Task: estimate the SevenNet-l3i5 (machine-learned potential) result for Co substituting for Ni in Ag3Cu2NiSn2 [P-4m2] (1 in 4).
Answer: ΔE_sub 0.52 eV

Q: What does DFT-HSE06 give for a (112̄0) thin film of tungsten titanium vanadium carbide (WTi₂VC₄) (~8 Å thick, outermost Ti replaced by Hf)?
A: The average DOS within approximately ±0.2 eV of the Fermi level is 0.203 states/eV per atom.

Q: What does DFT-PBEsol give for V_Rh⁰ in intermetallic La₃Rh₂ [R3̄] (30-site supercell, μ_Rh at the Rh-rich limit)?
A: The defect formation energy is 1.62 eV.

Task: estimate the DFT-PBEsol result for a (100)-oriented surface of intermetallic VPd₅Au₂ [I4/mmm] (9.8 Å thick film).
Answer: γ_surf 1.82 J/m2

Task: estimate the r2SCAN+SOC result for a (100)-oriented surface of intermetallic LaRuSn₃ [I4mm] (9.5 Å thick film) (remark: doubtful).
Answer: average DOS within approximately ±0.2 eV of the Fermi level 0.587 states/eV per atom

Task: estimate the rMS-RPBEl result for V_Nb⁰ (site 2 of 5) in ordered Ta₀.₃₇₅Nb₀.₆₂₅P [Cm] (relative to the pure elements, supercell of 32 atoms) (remark: doubtful: it includes the strain energy of another functional's geometry).
Answer: defect formation energy 4.68 eV

Task: estimate the DFT-PBEsol result for a (10-10) film of MgCd2S3 (about 10 Å thick ({211} on the underlying cubic axes), with Mn for the outermost Cd).
Answer: ionisation energy 4.99 eV

Task: estimate the r2SCAN+rVV10 result for Ga₂AlNP₂ [Cm].
Answer: calculated widest band gap in the vicinity of the Fermi level 0.250 eV and calculated HOMO-LUMO gap 0.250 eV

Q: What does r2SCAN+D3(BJ)-ATM give for a (010)-oriented surface of alpha-rubidium telluride [Pnma] (8.2 Å thick film)?
A: The γ_surf is 0.31 J/m2.

Q: What does DFT (LDA) give for intermetallic NbMo₄ [I4/m]?
A: The average DOS within approximately ±0.4 eV of the Fermi level is 0.558 states/eV per atom.

Task: estimate the DFT-HSE06 result for a (100) thin film of SrZnAsF (~8 Å thick, outermost As replaced by Bi).
Answer: calculated minimum direct band gap 0.734 eV

Q: What does DFT-r2SCAN give for V_Zr⁰ (site 2 of 3) in ordered Hf₀.₃₇₅Zr₀.₆₂₅N [P1̄] (relative to the pure elements, supercell of 32 atoms)?
A: The defect formation energy is 2.46 eV.